Simulation summary

Sc2PBi [P63/mmc], (11-20) slab, 5.7 Å film; HSE06; electron affinity (EA) 4.06 eV